MoFe₁₄Al [No. 65] by r2SCAN meta-GGA => average QTAIM atomic volume of Mo 14.8 Å3, average QTAIM atomic volume of Fe 12.2 Å3, average QTAIM atomic volume of Al 7.7 Å3
HfZr₃Pd₄ [No. 6] by r2SCAN meta-GGA => average QTAIM atomic volume of Hf 14.7 Å3, average QTAIM atomic volume of Zr 14.7 Å3, average QTAIM atomic volume of Pd 23.0 Å3
K₅Pr₄Si₄O₁₆F [No. 82] by r2SCAN meta-GGA => average QTAIM atomic volume of K 17.5 Å3, average QTAIM atomic volume of Pr 16.9 Å3, average QTAIM atomic volume of Si 2.8 Å3, average QTAIM atomic volume of O 15.3 Å3, average QTAIM atomic volume of F 13.1 Å3
Zn₂FeV₃O₈ [No. 166] by r2SCAN+U => average QTAIM atomic volume of Zn 10.7 Å3, average QTAIM atomic volume of Fe 7.5 Å3, average QTAIM atomic volume of V 7.8 Å3, average QTAIM atomic volume of O 12.1 Å3
BaCaPt₂As₂ [No. 164] by r2SCAN meta-GGA => average QTAIM atomic volume of Ba 26.1 Å3, average QTAIM atomic volume of Ca 13.6 Å3, average QTAIM atomic volume of Pt 27.3 Å3, average QTAIM atomic volume of As 23.8 Å3
Hf₂Nb₄C₃S₃ [No. 15] by r2SCAN meta-GGA => average QTAIM atomic volume of Hf 11.7 Å3, average QTAIM atomic volume of Nb 12.6 Å3, average QTAIM atomic volume of C 12.4 Å3, average QTAIM atomic volume of S 19.7 Å3
Li₂TiOS₂ [No. 14] by r2SCAN meta-GGA => average QTAIM atomic volume of Li 3.8 Å3, average QTAIM atomic volume of Ti 9.1 Å3, average QTAIM atomic volume of O 16.7 Å3, average QTAIM atomic volume of S 34.0 Å3
BaRh4Sn6 [I-42m] by r2SCAN meta-GGA => average QTAIM atomic volume of Ba 24.2 Å3, average QTAIM atomic volume of Rh 20.2 Å3, average QTAIM atomic volume of Sn 23.0 Å3
Zr₄TcZn₃ [No. 123] by r2SCAN meta-GGA => average QTAIM atomic volume of Zr 15.9 Å3, average QTAIM atomic volume of Tc 22.8 Å3, average QTAIM atomic volume of Zn 19.9 Å3
Zn₃In₂Te₆ [No. 146] by r2SCAN+rVV10 => average QTAIM atomic volume of Zn 17.3 Å3, average QTAIM atomic volume of In 23.9 Å3, average QTAIM atomic volume of Te 41.2 Å3
Pd21Sn2P6 [Fm-3m] by r2SCAN meta-GGA => average QTAIM atomic volume of Pd 15.7 Å3, average QTAIM atomic volume of Sn 18.9 Å3, average QTAIM atomic volume of P 11.9 Å3
Nb₂VSb [No. 131] by r2SCAN meta-GGA => average QTAIM atomic volume of Nb 16.5 Å3, average QTAIM atomic volume of V 13.5 Å3, average QTAIM atomic volume of Sb 23.4 Å3
Sr₂Ag₃InSn₄ [No. 115] by r2SCAN meta-GGA => average QTAIM atomic volume of Sr 21.0 Å3, average QTAIM atomic volume of Ag 25.0 Å3, average QTAIM atomic volume of In 25.2 Å3, average QTAIM atomic volume of Sn 29.8 Å3
Fe4Pd15Te [P4/mmm] by r2SCAN meta-GGA => average QTAIM atomic volume of Fe 10.8 Å3, average QTAIM atomic volume of Pd 15.7 Å3, average QTAIM atomic volume of Te 19.1 Å3
Pd₄PtAu₇ [No. 164] by r2SCAN meta-GGA => average QTAIM atomic volume of Pd 15.4 Å3, average QTAIM atomic volume of Pt 16.8 Å3, average QTAIM atomic volume of Au 16.9 Å3
FeNiIr₂ [No. 119] by r2SCAN meta-GGA => average QTAIM atomic volume of Fe 9.4 Å3, average QTAIM atomic volume of Ni 10.1 Å3, average QTAIM atomic volume of Ir 16.0 Å3
Y₁₂Al₇Ge [No. 140] by r2SCAN meta-GGA => average QTAIM atomic volume of Y 19.1 Å3, average QTAIM atomic volume of Al 37.6 Å3, average QTAIM atomic volume of Ge 33.0 Å3
TiCo₆P₄ [No. 187] by r2SCAN meta-GGA => average QTAIM atomic volume of Ti 9.7 Å3, average QTAIM atomic volume of Co 9.8 Å3, average QTAIM atomic volume of P 13.3 Å3
Ag₂S₂O₇ [No. 2] by r2SCAN meta-GGA => average QTAIM atomic volume of Ag 18.5 Å3, average QTAIM atomic volume of S 3.8 Å3, average QTAIM atomic volume of O 14.0 Å3
Tl₂Al₂Sb₂O₇ [No. 164] by r2SCAN meta-GGA => average QTAIM atomic volume of Tl 28.2 Å3, average QTAIM atomic volume of Al 3.5 Å3, average QTAIM atomic volume of Sb 25.1 Å3, average QTAIM atomic volume of O 17.1 Å3
CaLa₃Y₂Se₆ [No. 12] by r2SCAN+rVV10 => average QTAIM atomic volume of Ca 13.4 Å3, average QTAIM atomic volume of La 23.7 Å3, average QTAIM atomic volume of Y 16.1 Å3, average QTAIM atomic volume of Se 32.7 Å3
Nb4GaAlC2 [P-6m2] by r2SCAN meta-GGA => average QTAIM atomic volume of Nb 14.2 Å3, average QTAIM atomic volume of Ga 19.1 Å3, average QTAIM atomic volume of Al 18.1 Å3, average QTAIM atomic volume of C 11.0 Å3
SrAu10In2 [Fmmm] by r2SCAN meta-GGA => average QTAIM atomic volume of Sr 18.2 Å3, average QTAIM atomic volume of Au 21.2 Å3, average QTAIM atomic volume of In 16.2 Å3
ZrCrAs₂ [No. 164] by r2SCAN meta-GGA => average QTAIM atomic volume of Zr 14.6 Å3, average QTAIM atomic volume of Cr 11.3 Å3, average QTAIM atomic volume of As 24.6 Å3